First-principles data

tetragonal Ag2CuTaTe4 (space group P-42m, tetragonal); GGA-PBEsol; elastic constant C33: 52.02 GPa; elastic constant C44: 13.59 GPa; Poisson's ratio νH in the Hill approximation: 0.269; polycrystalline P-wave velocity: 2.544 km/s; transverse elastic wave velocity in the polycrystal: 1.431 km/s; Debye temperature from elastic wave velocities: 154.2 K
trigonal RbNaTeBr6 (space group P312, trigonal); GGA-PBEsol; elastic constant C33: 8.07 GPa; elastic constant C44: 4.87 GPa; Poisson's ratio νH in the Hill approximation: 0.355; polycrystalline P-wave velocity: 1.902 km/s; transverse elastic wave velocity in the polycrystal: 0.902 km/s; Debye temperature from elastic wave velocities: 89.69 K
tetragonal YSc2InC (space group P4/mmm, tetragonal); GGA-PBEsol; elastic constant C33: 217.6 GPa; elastic constant C44: 68.83 GPa; Poisson's ratio νH in the Hill approximation: 0.182; polycrystalline P-wave velocity: 6.280 km/s; transverse elastic wave velocity in the polycrystal: 3.913 km/s; Debye temperature from elastic wave velocities: 474.0 K
rhombohedral Ag6Cu (space group R-3, rhombohedral); GGA-PBEsol; elastic constant C33: 193.3 GPa; elastic constant C44: 27.51 GPa; Poisson's ratio νH in the Hill approximation: 0.385; polycrystalline P-wave velocity: 3.943 km/s; transverse elastic wave velocity in the polycrystal: 1.703 km/s; Debye temperature from elastic wave velocities: 227.5 K
Pd5Ag4Zn (space group P4/mmm); GGA-PBEsol; elastic constant C33: 183.8 GPa; elastic constant C44: 82.89 GPa; Poisson's ratio νH in the Hill approximation: 0.363; polycrystalline P-wave velocity: 4.423 km/s; transverse elastic wave velocity in the polycrystal: 2.050 km/s; Debye temperature from elastic wave velocities: 277.8 K
trigonal BaYZn2Ge2 (space group P-3m1, trigonal); GGA-PBEsol; elastic constant C33: 82.42 GPa; elastic constant C44: 39.53 GPa; Poisson's ratio νH in the Hill approximation: 0.229; polycrystalline P-wave velocity: 4.401 km/s; transverse elastic wave velocity in the polycrystal: 2.609 km/s; Debye temperature from elastic wave velocities: 303.1 K
tetragonal Hf2TaSi2 (space group P4/mbm, tetragonal); GGA-PBEsol; elastic constant C33: 246.6 GPa; elastic constant C44: 141.0 GPa; Poisson's ratio νH in the Hill approximation: 0.223; polycrystalline P-wave velocity: 5.337 km/s; transverse elastic wave velocity in the polycrystal: 3.188 km/s; Debye temperature from elastic wave velocities: 410.1 K
tetragonal Ti4Pt5Zn (space group P4/mmm, tetragonal); GGA-PBEsol; elastic constant C33: 329.1 GPa; elastic constant C44: 113.0 GPa; Poisson's ratio νH in the Hill approximation: 0.312; polycrystalline P-wave velocity: 4.934 km/s; transverse elastic wave velocity in the polycrystal: 2.577 km/s; Debye temperature from elastic wave velocities: 349.9 K
hexagonal LaAg3Zn2 (space group P63/mmc, hexagonal); GGA-PBEsol; elastic constant C33: 89.68 GPa; elastic constant C44: 18.93 GPa; Poisson's ratio νH in the Hill approximation: 0.379; polycrystalline P-wave velocity: 3.586 km/s; transverse elastic wave velocity in the polycrystal: 1.586 km/s; Debye temperature from elastic wave velocities: 197.8 K
tetragonal Ta3Au2 (space group I4/mmm, tetragonal); GGA-PBEsol (remark: doubtful: it relaxed to a cell whose proportions differ from the given one's by over 8%); elastic constant C33: 318.4 GPa; elastic constant C44: 95.68 GPa; Poisson's ratio νH in the Hill approximation: 0.342; polycrystalline P-wave velocity: 4.202 km/s; transverse elastic wave velocity in the polycrystal: 2.059 km/s; Debye temperature from elastic wave velocities: 266.5 K
tetragonal HfNbCN (space group P4mm, tetragonal); GGA-PBEsol; elastic constant C33: 620.0 GPa; elastic constant C44: 133.9 GPa; Poisson's ratio νH in the Hill approximation: 0.245
Mg3TiNi4 (space group P4/mmm); GGA-PBEsol; elastic constant C33: 125.3 GPa; elastic constant C44: 69.59 GPa; Poisson's ratio νH in the Hill approximation: 0.306; polycrystalline P-wave velocity: 5.574 km/s; transverse elastic wave velocity in the polycrystal: 2.946 km/s; Debye temperature from elastic wave velocities: 410.2 K